- CdBe2Zn2Se5 (cadmium beryllium zinc selenide) (R3m, no. 160): HSE calculated band gap 2.41 eV
- Ag2BGaO4 (I-4, no. 82): r²SCAN volume 11.2 Å³ per atom
- AgAl2O3Br (Cm): r²SCAN mean distance from the Br site to its 2 nearest neighbours 2.555 Å
- Sr2Pt2InSi (P4mm): HSE volume 25.5 Å³ per atom
- Pt-Rh compound Pt3Rh (Pm-3m, no. 221): r²SCAN density of states within about 0.2 eV of the Fermi level 1.743 states/eV per atom, Drude plasma energy (mean over directions) 8.164 eV, resistivity times mean free path, ρλ (mean over directions) 3.724 10⁻¹⁶ Ω m²
- K2PdS2 (potassium palladium sulfide) (Cmc21, no. 36): DFT-LDA (remark: doubtful) hole mass (harmonic mean over directions) 1.519 m_e
- InLa2SbTe6 (Cm, no. 8): HSE06+D3(BJ) mean electron mass 0.23 electron masses
- ordered Mg0.25Hg0.5Zn0.25Te (P3m1, no. 156), +3.38% shear, axes [11-20] and [0001]: HSE calculated band gap 0.85 eV
- Mg2ZnO3 (magnesium zinc oxide) (P42/mmc, no. 131): r2SCANh volume 14.4 Å³ per atom
- Ba-Au-Ga compound BaAu2Ga2 (I4/mmm, no. 139), +2.25% axial strain in the [001] direction: r²SCAN lattice constant a 4.542 Å, lattice constant c 11.32 Å, density 9.535 g/cm³, mean distance to the nearest neighbour 2.814 Å, shortest distance from Ga to its first shell of neighbours 2.631 Å, longest distance from Ga to its first shell of neighbours 2.631 Å
- RuIrGe2 (ruthenium iridium germanide) (P4/mmm, no. 123): HSE density of states within about 0.2 eV of the Fermi level 0.433 states/eV per atom, mean Fermi velocity 5.744 10⁵ m/s
- CsTl2InBr4 (cesium thallium indium bromide) (P2/m, no. 10): r²SCAN lowest optical phonon at the zone centre (negative if imaginary) -38.52 cm⁻¹, mean electronic relative permittivity 4.005, long-wavelength refractive index (mean over directions) 2.001
- SnSi3 (Pmn21): PET-OMAD-S (machine-learned potential) mean lattice thermal conductivity at 300 K 26.44 W/(m K), mean lattice thermal conductivity at 300 K with a single isotope of each element 28.54 W/(m K)
- ordered Hf0.75Zr0.25S2 (Pm, no. 6): HSE06+D3(BJ) calculated band gap 1.43 eV
- LaScCS (R3m): PET-OMat-S (machine-learned potential) volume 19.2 Å³ per atom
- MgIn2SnO6 (magnesium indium tin oxide) (R3, no. 146), uniaxial strain ∥ [1-100]: +1%, transverse dimensions constant: GGA-PBEsol energy relative to the unstrained cell 1.021 meV/atom, uniaxial stress, positive in tension 2.705 GPa